Simulation summary

Q: What does r²SCAN molecular dynamics give for the recoil ejection of I from the surface of H-terminated Si(111) (initially one H per surface Si) with 0.9 H atoms per nm² replaced by I (kick along the outward normal to the I atom, which has 1 I-Si bond to the surface and is outermost, 1.15 nm² cell at 0 K, one trajectory after a recoil of 4.247 eV)?
A: The sphere-integrated magnetic moment on the I after 20.59 fs is 0.00 μB, the sphere-integrated magnetic moment on the I after 44.79 fs is 0.00 μB, the sphere-integrated magnetic moment on the I after 73.39 fs is 0.00 μB, the sphere-integrated magnetic moment on the I after 108.59 fs is 0.00 μB and the sphere-integrated magnetic moment on the I after 156.99 fs is 0.40 μB.